Simulation summary

Formula  Symmetry  Case  Functional  Remark  Result
Y₃Ru₂In  P4/mmm  (101) facet, film 9.8 angstroms in thickness  HSE  -  density of electronic states g(E) within roughly 0.2 eV on either side of the Fermi level 0.402 states/eV per atom
Mn₂CoZn  -  thin (110)-oriented layer, ~8 Å thick, outermost Zn replaced by Ge  GGA-PBEsol  doubtful  density of electronic states g(E) within roughly 0.2 eV on either side of the Fermi level 0.906 states/eV per atom; near-EF spin polarization 27.18 %; largest local magnetic moment (spin contribution) 3.238 μB